Computed values

formula & space group & system & theory & remark & result \\
\hline
cubic SrMoO$_3$ & Pm-3m & - & r2SCAN & - & energy width ΔE of the transparent range above the lowest plasmon resonance 1.41 eV; width of the hyperbolic energy window 0.74 eV; C* 56; perceptual lightness L* 81; a* -11; yellowness (b*) 55 \\
hexagonal niobium boride (Nb$_3$B$_5$) & P-62m & - & r2SCAN & - & crystal density 6.81 g/cm³; formation energy with respect to competing phases 49 meV per atom; E$_{coh}$ 7.03 eV atom⁻¹; N(E$_F$) 0.15 per eV per atom \\
cubic BaPtSn intermetallic & P2$_1$3 & - & r2SCAN & - & crystal density 8.21 g/cm³; formation energy with respect to competing phases -92 meV per atom; E$_{coh}$ 4.62 eV atom⁻¹; N(E$_F$) 0.20 per eV per atom \\
monoclinic SiAsH & P2$_1$/m & - & derived from a calculation of effective masses (r2SCAN on HSE06+D3's structure, without spin-orbit coupling) & - & r2SCAN hole effective mass averaged in the layer plane 0.40 m_0 \\
BaPtBi & P-6m2 & wavelength: 633, thickness: 10 & PBEsol & - & spectrally averaged (400–700 nm) volume-normalised absorption of a small nanosphere in water 19.8 μm² per μm³; spectrally averaged (700–1350 nm) volume-normalised absorption of a small nanosphere in water 3.7 μm² per μm³; mean imaginary relative permittivity ε″ due to interband transitions in the 800–2500 nm range 13.8 \\
Rb3NbS4 & I-43m & - & HSE06 & - & calculated smallest direct gap 3.22 eV \\
triclinic NbOBr$_2$ & P-1 & gap: HSE06, wavelength: 589, thickness: 500 & r2SCAN with independent particles and HSE06's gap, where absorption reaches 1 per μm & by direct transitions alone, 0.32 eV above the indirect gap & photon energy at which the absorption coefficient reaches 1 μm⁻¹ 2.01 eV \\
cubic SiP & Fm-3m & - & PBEsol & - & electron-phonon-coupling-weighted log-average phonon energy 26.9 meV; intrinsic London penetration depth 24 nm; coherence length ξ of the defect-free superconductor 308 nm; relative spread of the superconducting gap Δ$_k$ across the Fermi surface 29 %; twice the first moment of the Eliashberg function α²F(ω) 484 meV² \\
tetragonal BaMg$_4$Hg$_5$ intermetallic & P4/mmm & - & r2SCAN+rVV10, for the best-conducting or the mean polarisation & - & lowest plasmon excitation energy (polarization-averaged or polarized along the best-conducting direction) 7.68 eV \\
cubic lanthanum beryllium chloride (La$_3$BeCl$_3$) & Pm-3m & - & PBEsol & - & phonon-limited resistivity along the most conductive direction at 300 K 60.12 μΩ cm; maximum-to-minimum directional resistivity ratio 1.00; resistivity due to phonon scattering at 77 K, calculated with Ziman's formula 10.39 μΩ cm; phonon-limited TCR at 300 K 0.37 % per K; electron mean free time in the Drude model at 300 K 27.0 fs; Drude plasma frequency ω$_p$ from PBEsol 1.74 eV \\
trigonal Pb$_2$(BO$_3$)I & P321 & - & r2SCAN+rVV10 & - & net magnetization 0.00 μB per atom \\
trigonal Cd$_2$SCl$_2$ & P3m1 & - & r2SCAN+D4 & - & volume 24.9 Å³/atom \\